crystal; space group; system; functional; total magnetic moment per atom [μB/atom]
CuPt2Co(110); P4/mmm, #123; 5.7 Å film; r2SCAN meta-GGA; 0.8
PuTe2; P4/nmm, #129; -; DFT-LDA; 1.7